crystal	symmetry	system	method	remark	result
monoclinic ZrSn<sub>3</sub>TeS<sub>7</sub>	Pm	-	rev-vdW-DF2	-	density 4.544 g/cm³; mean distance to the nearest neighbour 2.601 Å; lattice constant a 8.871 Å; lattice constant b 3.679 Å; lattice constant c 8.975 Å; β of the conventional cell 94.27 °
trigonal Ta<sub>2</sub>WAlC<sub>2</sub>	P3m1	V<sub>W</sub><sup>0</sup> defect (6-fold site), 48-atom cell, from the pure elements	DFT (r2SCAN)	-	formation energy -0.4 eV
quadruple perovskite Cu$_{3}$Mn$_{4}$CeO$_{12}$	-	-	DFT (r2SCAN)	-	density of states within about 0.4 eV of the Fermi level 0.341 states/eV per atom; spin polarisation near the Fermi level -29.69 %; largest spin moment on one atom 3.131 μB
trigonal Co<sub>3</sub>PtNi<sub>2</sub>	P3m1	(11-20) face, 7.7 Å film	DFT (r2SCAN)	-	net magnetic moment 1.3 μB/atom
Hf4PtS10	C2/m	-	rVV10	-	hole mass (harmonic mean over directions) 0.931 m_e; shear modulus (Hill average) 21.89 GPa; Young's modulus (Hill average) 55.22 GPa; Poisson's ratio (Hill average) 0.261
CoPtSe<sub>4</sub>	-	Al<sub>Co</sub> defect in a sheet, 1 in 6	BEEF-vdW	doubtful: it includes the strain energy of another functional's geometry	substitution energy -1.3 eV
orthorhombic Ti<sub>5</sub>Si	Cmmm	(100) face, 9.8 Å film	HISS	-	density of states within about 0.2 eV of the Fermi level 0.729 states/eV per atom
rhombohedral Ba<sub>2</sub>PtPdGa<sub>6</sub>	R-3m	-	MACE-MPA-0 (machine-learned potential)	-	elastic constant C44 26.22 GPa; Poisson's ratio (Hill average) 0.399; longitudinal speed of sound in a polycrystal 3.370 km/s; transverse speed of sound in a polycrystal 1.381 km/s; elastic Debye temperature 162.9 K